Simulation summary

1. B31 rhodium monosilicide: LAK (remark: not checked against measurements) G/A (ballistic) across (001) 0.241 ×10¹⁵ S/m², G/A (ballistic) across (100) 0.116 ×10¹⁵ S/m², G/A (ballistic) across (010) 0.361 ×10¹⁵ S/m², G/A (ballistic) across (110) 0.319 ×10¹⁵ S/m², G/A (ballistic) across (101) 0.179 ×10¹⁵ S/m², G/A (ballistic) across (011) 0.345 ×10¹⁵ S/m²
2. orthorhombic YNiAl3 (space group Pnma), r²SCAN geometry, b < a < c setting: LAK G/A (ballistic) across (001) 0.230 ×10¹⁵ S/m², G/A (ballistic) across (100) 0.278 ×10¹⁵ S/m², G/A (ballistic) across (010) 0.589 ×10¹⁵ S/m², G/A (ballistic) across (110) 0.542 ×10¹⁵ S/m², G/A (ballistic) across (101) 0.272 ×10¹⁵ S/m², G/A (ballistic) across (011) 0.559 ×10¹⁵ S/m²
3. PdAl (space group P213), r2SCAN structure: r²SCAN G/A (ballistic) across (001) 0.411 ×10¹⁵ S/m², G/A (ballistic) across (110) 0.399 ×10¹⁵ S/m², G/A (ballistic) across (111) 0.413 ×10¹⁵ S/m²
4. tetragonal Os2Al3 (space group I4/mmm), at the r2SCAN equilibrium geometry: HSE06 G/A (ballistic) across (001) 0.223 ×10¹⁵ S/m², G/A (ballistic) across (100) 0.483 ×10¹⁵ S/m², G/A (ballistic) across (110) 0.504 ×10¹⁵ S/m², G/A (ballistic) across (101) 0.475 ×10¹⁵ S/m², G/A (ballistic) across (111) 0.500 ×10¹⁵ S/m²
5. hexagonal Li2CuP (space group P6_3/mmc), at the r2SCAN equilibrium geometry: HSE06 G/A (ballistic) across (0001) 0.0497 ×10¹⁵ S/m², G/A (ballistic) across (10-10) 0.121 ×10¹⁵ S/m², G/A (ballistic) across (11-20) 0.120 ×10¹⁵ S/m², G/A (ballistic) across (10-11) 0.114 ×10¹⁵ S/m²
6. Heusler Ni2ZnGe, at the r2SCAN equilibrium geometry: HSE06 G/A (ballistic) across (001) 1.05 ×10¹⁵ S/m², G/A (ballistic) across (110) 1.03 ×10¹⁵ S/m², G/A (ballistic) across (111) 1.05 ×10¹⁵ S/m²
7. tetragonal BaPd2P2 (space group P4/mmm), at the r2SCAN equilibrium geometry: r²SCAN G/A (ballistic) across (001) 0.249 ×10¹⁵ S/m², G/A (ballistic) across (100) 0.331 ×10¹⁵ S/m², G/A (ballistic) across (110) 0.401 ×10¹⁵ S/m², G/A (ballistic) across (101) 0.334 ×10¹⁵ S/m², G/A (ballistic) across (111) 0.378 ×10¹⁵ S/m²
8. orthorhombic Sr10Al4Si6O (space group Immm), r2SCAN-optimized geometry with lattice parameters a < b < c: r²SCAN G/A (ballistic) across (111) 0.117 ×10¹⁵ S/m²
9. Cr3Si-type Nb3Os, at the r2SCAN equilibrium geometry: PBEsol G/A (ballistic) across (001) 0.649 ×10¹⁵ S/m², G/A (ballistic) across (110) 0.699 ×10¹⁵ S/m², G/A (ballistic) across (111) 0.729 ×10¹⁵ S/m²
10. tetragonal RbIn4 (space group I4/mmm), at the r2SCAN equilibrium geometry: LAK G/A (ballistic) across (001) 0.172 ×10¹⁵ S/m², G/A (ballistic) across (100) 0.401 ×10¹⁵ S/m², G/A (ballistic) across (110) 0.374 ×10¹⁵ S/m², G/A (ballistic) across (101) 0.381 ×10¹⁵ S/m², G/A (ballistic) across (111) 0.363 ×10¹⁵ S/m²
11. hexagonal YRu3B2 (space group P6/mmm), at the r2SCAN equilibrium geometry: r²SCAN G/A (ballistic) across (0001) 0.771 ×10¹⁵ S/m², G/A (ballistic) across (10-10) 0.591 ×10¹⁵ S/m², G/A (ballistic) across (11-20) 0.591 ×10¹⁵ S/m², G/A (ballistic) across (10-11) 0.741 ×10¹⁵ S/m²
12. B19 AuCd: r²SCAN (remark: not checked against measurements) G/A (ballistic) across (001) 0.778 ×10¹⁵ S/m², G/A (ballistic) across (100) 0.815 ×10¹⁵ S/m², G/A (ballistic) across (010) 0.809 ×10¹⁵ S/m², G/A (ballistic) across (110) 0.810 ×10¹⁵ S/m², G/A (ballistic) across (101) 0.814 ×10¹⁵ S/m², G/A (ballistic) across (011) 0.790 ×10¹⁵ S/m²
13. orthorhombic Li2In (space group Cmcm), DFT-r2SCAN optimised structure, c0 < a0 < b0: r²SCAN + spin-orbit coupling G/A (ballistic) across (001) 0.548 ×10¹⁵ S/m², G/A (ballistic) across (100) 0.458 ×10¹⁵ S/m², G/A (ballistic) across (010) 0.337 ×10¹⁵ S/m², G/A (ballistic) across (110) 0.449 ×10¹⁵ S/m², G/A (ballistic) across (101) 0.494 ×10¹⁵ S/m², G/A (ballistic) across (011) 0.534 ×10¹⁵ S/m²
14. hexagonal PtPb (space group P6_3/mmc), at the r2SCAN equilibrium geometry: LAK G/A (ballistic) across (0001) 0.597 ×10¹⁵ S/m², G/A (ballistic) across (10-10) 0.806 ×10¹⁵ S/m², G/A (ballistic) across (11-20) 0.801 ×10¹⁵ S/m², G/A (ballistic) across (10-11) 0.733 ×10¹⁵ S/m²
15. tetragonal Al4Ca (space group I4/mmm): TASK (remark: not checked against measurements) G/A (ballistic) across (001) 0.248 ×10¹⁵ S/m², G/A (ballistic) across (100) 0.392 ×10¹⁵ S/m², G/A (ballistic) across (110) 0.394 ×10¹⁵ S/m², G/A (ballistic) across (101) 0.373 ×10¹⁵ S/m², G/A (ballistic) across (111) 0.385 ×10¹⁵ S/m², direction-averaged specific Sharvin conductance 0.347 ×10¹⁵ S/m²
16. vulcanite cupric telluride, r2SCAN-optimized geometry with lattice parameters a < b < c: LAK (remark: without dispersion, so weakly bound layers or chains may lie too far apart; the lattice has imaginary phonons at 295 K in one or more functionals) G/A (ballistic) across (001) 0.0559 ×10¹⁵ S/m², G/A (ballistic) across (100) 0.601 ×10¹⁵ S/m², G/A (ballistic) across (010) 0.449 ×10¹⁵ S/m², G/A (ballistic) across (110) 0.632 ×10¹⁵ S/m², G/A (ballistic) across (101) 0.550 ×10¹⁵ S/m², G/A (ballistic) across (011) 0.396 ×10¹⁵ S/m²
17. orthorhombic CaAuIn (space group Pnma), r²SCAN geometry, b < a < c setting: HSE06 G/A (ballistic) across (111) 0.366 ×10¹⁵ S/m²
18. face-centered cubic elemental lithium: r²SCAN + spin-orbit coupling (remark: not checked against measurements) G/A (ballistic) across (001) 0.751 ×10¹⁵ S/m², G/A (ballistic) across (110) 0.795 ×10¹⁵ S/m², G/A (ballistic) across (111) 0.779 ×10¹⁵ S/m², direction-averaged specific Sharvin conductance 0.778 ×10¹⁵ S/m²
19. orthorhombic LaZn4 (space group Cmcm), DFT-r2SCAN optimised structure, c0 < a0 < b0: r²SCAN G/A (ballistic) across (001) 0.489 ×10¹⁵ S/m², G/A (ballistic) across (100) 0.400 ×10¹⁵ S/m², G/A (ballistic) across (010) 0.395 ×10¹⁵ S/m², G/A (ballistic) across (110) 0.402 ×10¹⁵ S/m², G/A (ballistic) across (101) 0.449 ×10¹⁵ S/m², G/A (ballistic) across (011) 0.475 ×10¹⁵ S/m²
20. B20 CoSi (space group P213), r2SCAN structure: LAK G/A (ballistic) across (001) 0.0573 ×10¹⁵ S/m², G/A (ballistic) across (110) 0.0576 ×10¹⁵ S/m², G/A (ballistic) across (111) 0.0587 ×10¹⁵ S/m²
21. Ti2AlC MAX phase (space group P6_3/mmc), at the r2SCAN equilibrium geometry: r²SCAN G/A (ballistic) across (0001) 0.182 ×10¹⁵ S/m², G/A (ballistic) across (10-10) 0.542 ×10¹⁵ S/m², G/A (ballistic) across (11-20) 0.520 ×10¹⁵ S/m², G/A (ballistic) across (10-11) 0.538 ×10¹⁵ S/m²
22. L12 TaIr3 (space group Pm-3m), r2SCAN structure: HSE06 G/A (ballistic) across (001) 0.502 ×10¹⁵ S/m², G/A (ballistic) across (110) 0.482 ×10¹⁵ S/m², G/A (ballistic) across (111) 0.490 ×10¹⁵ S/m²
23. L12 Mg3In: PBEsol (remark: not checked against measurements) G/A (ballistic) across (001) 0.818 ×10¹⁵ S/m², G/A (ballistic) across (110) 0.838 ×10¹⁵ S/m², G/A (ballistic) across (111) 0.829 ×10¹⁵ S/m², direction-averaged specific Sharvin conductance 0.831 ×10¹⁵ S/m²
24. orthorhombic LaNiSn2 (space group Cmcm), r²SCAN geometry, a < c < b setting: HSE06 G/A (ballistic) across (111) 0.437 ×10¹⁵ S/m²
25. MoPt2-type WPt2, r2SCAN-optimized geometry with lattice parameters a < b < c: PBEsol G/A (ballistic) across (111) 1.04 ×10¹⁵ S/m²
26. trigonal YGaI (space group P-3m1), at the r2SCAN equilibrium geometry: LAK (remark: without dispersion, so weakly bound layers or chains may lie too far apart) G/A (ballistic) across (0001) 0.0311 ×10¹⁵ S/m², G/A (ballistic) across (10-10) 0.0813 ×10¹⁵ S/m², G/A (ballistic) across (11-20) 0.0813 ×10¹⁵ S/m², G/A (ballistic) across (10-11) 0.0796 ×10¹⁵ S/m²
27. orthorhombic Sr3Al2Sn2 (space group Immm), r2SCAN-optimized geometry with lattice parameters a < b < c: r²SCAN G/A (ballistic) across (111) 0.202 ×10¹⁵ S/m²
28. TaCr2 (space group P63/mmc), r2SCAN structure: PBEsol G/A (ballistic) across (0001) 0.651 ×10¹⁵ S/m², G/A (ballistic) across (10-10) 0.497 ×10¹⁵ S/m², G/A (ballistic) across (11-20) 0.513 ×10¹⁵ S/m², G/A (ballistic) across (10-11) 0.533 ×10¹⁵ S/m²
29. orthorhombic iridium monosilicide: r²SCAN (remark: not checked against measurements; the lattice has imaginary phonons at 295 K in one or more functionals) G/A (ballistic) across (111) 0.577 ×10¹⁵ S/m², direction-averaged specific Sharvin conductance 0.444 ×10¹⁵ S/m²
30. Sc2RuIn (space group P4/mmm): PBEsol (remark: not checked against measurements) G/A (ballistic) across (001) 0.501 ×10¹⁵ S/m², G/A (ballistic) across (100) 0.334 ×10¹⁵ S/m², G/A (ballistic) across (110) 0.379 ×10¹⁵ S/m², G/A (ballistic) across (101) 0.409 ×10¹⁵ S/m², G/A (ballistic) across (111) 0.417 ×10¹⁵ S/m², direction-averaged specific Sharvin conductance 0.444 ×10¹⁵ S/m²
31. CaCu5-type YCu5 (space group P6/mmm): LAK (remark: not checked against measurements) G/A (ballistic) across (0001) 0.978 ×10¹⁵ S/m², G/A (ballistic) across (10-10) 0.597 ×10¹⁵ S/m², G/A (ballistic) across (11-20) 0.629 ×10¹⁵ S/m², G/A (ballistic) across (10-11) 0.888 ×10¹⁵ S/m², direction-averaged specific Sharvin conductance 0.781 ×10¹⁵ S/m²
32. orthorhombic CaMgPd (space group Pnma), r²SCAN geometry, b < a < c setting: PBEsol G/A (ballistic) across (001) 0.410 ×10¹⁵ S/m², G/A (ballistic) across (100) 0.433 ×10¹⁵ S/m², G/A (ballistic) across (010) 0.456 ×10¹⁵ S/m², G/A (ballistic) across (110) 0.487 ×10¹⁵ S/m², G/A (ballistic) across (101) 0.422 ×10¹⁵ S/m², G/A (ballistic) across (011) 0.466 ×10¹⁵ S/m²